r²SCAN run on ZnTi(SO4)3 [R3c] finished: largest electro-optic tensor element rij = 6.56 pm/V, (n³r)_max = 36.4 pm/V, largest n³r divided by the dielectric constant along the field = 2.68 pm/V
r²SCAN run on BaSrGa4O8 [Imm2] finished: largest electro-optic tensor element rij = 1.26 pm/V, (n³r)_max = 7.54 pm/V, largest n³r divided by the dielectric constant along the field = 0.68 pm/V